Computed values

| crystal | symmetry | system | theory | ionization potential [eV] |
|---|---|---|---|---|
| CuGaTeS | Cc | (11-1) surface, ending in Te over Ga, from the bulk band edges | DFT-HSE06 | 5.30 |
| BiAsS3 | Pnma, no. 62 | (101) facet, outermost layer S, subsurface AsS and S, from the bulk band edges | r2SCAN+rVV10 | 6.09 |
| Sr2Ca3Sb4 (strontium calcium antimonide) | P2_1/c, no. 14 | (010) facet, outermost layer Sr, subsurface Ca, from the bulk band edges | DFT-HSE06 | 2.89 |
| Zn2InTaN4 (zinc indium tantalum nitride) | Pmn2_1, no. 31 | (010) facet, outermost layer Zn2N2, subsurface InTaN, from the bulk band edges | DFT-r2SCAN | 5.89 |
| Ti3SnO8 (titanium tin oxide) | P2, no. 3 | (001) facet, outermost layer 2 O, subsurface TiSn, from the bulk band edges | DFT-HSE06 | 8.35 |
| Bi4MnS7 | C2/m | (31-1) surface, ending in S over Bi, from the bulk band edges | DFT-r2SCAN | 4.86 |
| LaCu2O4 (lanthanum copper oxide) | I4_1/a, no. 88 | (211) facet, outermost layer Cu, subsurface O, from the bulk band edges | DFT-r2SCAN | 4.76 |
| NH6InP2O6 | P6_3mc, no. 186 | (10-10) facet, outermost layer half a layer of H2P2, subsurface O, from the bulk band edges | r2SCAN+rVV10 | 6.62 |
| Al2Si2O7 | C2/c, no. 15 | (110) facet, outermost layer O (out of SiO), subsurface Si (out of SiO) and O, from the bulk band edges | DFT-HSE06 | 9.13 |
| Li2SnSe3 (lithium tin selenide) | Cc, no. 9 | (11-1) facet, outermost layer Sn, subsurface Li, from the bulk band edges | DFT-HSE06 | 6.36 |
| NaPTeO5 | P-1, no. 2 | (10-1) facet, outermost layer Na, subsurface O, from the bulk band edges | DFT-r2SCAN | 5.85 |
| CuBa2TeO6 | P-1, no. 2 | (111) facet, outermost layer Ba, subsurface O, from the bulk band edges | DFT-HSE06 | 5.42 |
| BaSn(PO4)2 | C2/m | (001) surface, ending in half a plane of Ba over O, from the bulk band edges | DFT-r2SCAN | 4.42 |
| Ca2InNbO6 (calcium indium niobium oxide) | P2_1/c, no. 14 | (001) facet, outermost layer Ca2O2, subsurface 2 O, from the bulk band edges | DFT-HSE06 | 5.85 |
| AuYBaTeSe2 | Cmcm, no. 63 | (010) facet, outermost layer Ba, subsurface 2 Se, from the bulk band edges | DFT-HSE06 | 2.73 |
| Mn2O4B | P2_1/c, no. 14 | (12-1) facet, outermost layer O, subsurface O, O and 2 O, from the bulk band edges | DFT-HSE06 | 5.89 |